SevenNet-0+D3(BJ) (machine-learned potential) predicts that In₂Ga₂Se₃Te [P3m1, trigonal] has an E_f of -0.45 eV atom⁻¹.

r2SCAN meta-GGA gives TaHfN [P4/nmm, tetragonal] a ρ of 14.32 g/cm3, an average nearest-neighbor distance of 2.195 Å, a cell length a of 3.112 Å, a lattice parameter c of 8.942 Å and a first-shell ⟨d⟩ at the Hf site of 2.201 Å.

GGA-PBE gives TaW [Cmmm, orthorhombic] a Fermi-level density of states of 0.771 states/eV per atom, a mean Fermi velocity ⟨v_F⟩ of 6.255 10⁵ m/s, a Hill-averaged shear modulus G_H of 73.03 GPa, a VRH-averaged elastic modulus E of 199.3 GPa, a Poisson's ratio (Hill) of 0.364 and a longitudinal wave velocity of the polycrystalline aggregate of 4.384 km/s.

HSE06@PBE predicts that a freestanding sheet of BN has an electron affinity χ of 0.99 eV.

GGA-PBEsol predicts that LaPd₂Sb₂ [P4/nmm, tetragonal] (shear strain of +3.38% between the [110] and [001] directions) (remark: doubtful: the cells may differ in a second way, such as a distortion that only some of them made, so their differences needn't come from the stated change) has a near-Fermi-level density of states (DOS, window half-width ≈ 0.2 eV) of 0.379 states/eV per atom.

GGA-PBEsol predicts that Al₄PAs₃ [R3m, rhombohedral] has an E_f of -0.46 eV atom⁻¹.

PET-OMat-S (machine-learned potential) gives InBAsSb [Pmm2] (remark: without LO-TO splitting) a top zone-centre optical mode of 570 cm⁻¹.

PET-OMat-S (machine-learned potential) gives CuAl₇ [C2/m, monoclinic] a V/N of 15.7 A^3/atom.

MACE-MPA-0 (machine-learned potential) predicts that ScGaAl₂N₄ [P3m1, trigonal] has an E_f of -1.23 eV atom⁻¹.

Tersoff (force field) gives SiGe₇ [P3m1, trigonal] (uniaxially strained by -4.5% along [0001]) a V/N of 21.6 A^3/atom.

PET-OMAD-S (machine-learned potential) predicts that 3C-SiC (biaxially strained by -3% in the (111) plane) has a ΔE vs. the undeformed cell of 34.55 meV/atom and a ⟨σ_∥⟩ (tension positive) of -18.83 GPa.

HSE06@PBE gives Ga₂B₃P₅ [Imm2, orthorhombic] (uniaxial ε_[001] = +2.4%, ε_⊥ = 0) a calculated energy band gap of 0.96 eV.

r2SCAN meta-GGA gives ScNiAs [F-43m] a calculated E_g^dir of 1.348 eV.

GGA-PBEsol gives NiAs-type SnCu (uniaxially strained by -4.5% along [0001]) a cell length a of 4.170 Å, a lattice parameter c of 4.748 Å, a ρ of 8.467 g/cm3, an average nearest-neighbor distance of 2.529 Å, a min. Sn–1NN distance of 2.684 Å and a distance from Sn to its farthest first-shell neighbor of 2.684 Å. In the lab, unstrained SnCu (NiAs type, P63/mmc) shows a = 4.198, c = 5.096 Å (298 K).

GGA-PBEsol predicts that a freestanding sheet of NbS₂ (remark: without LO-TO splitting) has a top zone-centre optical mode of 388 cm⁻¹.

GGA-PBEsol gives Heusler LiAg₂Sn a B_0 of 75 GPa.